We ran HSE on an interstitial O₂ molecule in a-InZnO with In:Zn = 5:1 (at a site beside a void where it rests at charge 0 as a triplet O2 molecule, with O bonded to In at 2.64 Å, and O bonded to In at 2.47 Å) (remark: a learned potential made the glass; not checked against measurements, and a related check on crystals missed; one site in one model) and found that its transition level ε(−1/0) measured down from the CBM is 0.57 eV.